OFR2 predicts that trigonal In₂Hf₆N (No. 164) has a calculated band gap of 0.00 eV.
DFT (PBEsol) predicts that a (001)-oriented tetragonal AlHf₈ surface (No. 139) (6.4 Å thick film) has a calculated band gap of 0.00 eV.
DFT (PBEsol) predicts that a (101̄0)-oriented hexagonal SrKSb surface (No. 194) (5.0 Å thick film) has a calculated band gap of 0.00 eV.
HISS predicts that RuRhCoAl (P3m1) has a calculated band gap of 0.00 eV.